PBEsol gives Hf5ZrN6 [P2/m, No. 10] (shear strain of +1.12% between the [010] and [001] directions) a DOS near E_F (about ±0.4 eV) of 0.291 states/eV per atom, a strain energy of 0.939 meV atom⁻¹ and a shearing stress (τ) of 2.375 GPa. PBEsol gives Fe2Co3PtNi2 [Pmmm, No. 47] a V/N of 11.3 Å^3/atom.